DFT results

Within ωB97X-D3(BJ), an intermediate formed when MoO₂Cl₂ undergoes gas-phase ligand exchange with BH₃ to yield MoH(O)₂Cl and BH₂Cl (spin singlet, original and newly formed bonds coexisting) is found to have a B–Cl distance (bond formed in the reaction) of 1.93 Å and a MBO(B–Cl) for the bond formed during the reaction of 0.73.

an intermediate of the gas-phase ligand exchange MoOCl4 + BH3 → MoH(O)Cl3 + BH2Cl (singlet, with both the old and the new bonds) was studied in ωB97X-D3(BJ), where its B–Cl distance (bond formed in the reaction) equals 1.86 Å and its MBO(B–Cl) for the bond formed during the reaction equals 0.88.